First-principles data

HSE06 + SOC run on Ba2SnS3F2 (Pnma), holes finished: Seebeck coefficient (1e+18 cm⁻³ doping, 600 K) = 703 μV/K, Seebeck coefficient (1e+19 cm⁻³ doping, 600 K) = 505 μV/K, Seebeck coefficient (1e+20 cm⁻³ doping, 600 K) = 310 μV/K, Seebeck coefficient (1e+21 cm⁻³ doping, 600 K) = 133 μV/K
HSE06 + SOC run on hexagonal BaZnGe (P6_3/mmc), holes finished: Seebeck coefficient (1e+20 cm⁻³ doping, 600 K) = 2 μV/K
HSE06 + SOC run on orthorhombic LiCaN (Pnma), holes finished: Seebeck coefficient (1e+18 cm⁻³ doping, 600 K) = 806 μV/K, Seebeck coefficient (1e+19 cm⁻³ doping, 600 K) = 608 μV/K, Seebeck coefficient (1e+20 cm⁻³ doping, 600 K) = 412 μV/K, Seebeck coefficient (1e+21 cm⁻³ doping, 600 K) = 230 μV/K
HSE06 + SOC run on orthorhombic Sr2GeSe2S2 (Ama2), free carriers (electrons) finished: Seebeck coefficient (1e+21 cm⁻³ doping, 600 K) = -32 μV/K